Calculated properties

r²SCAN+D4 gives VGaSi [Cmcm] a rigidity modulus of 119 GPa and a tensile modulus of 286 GPa.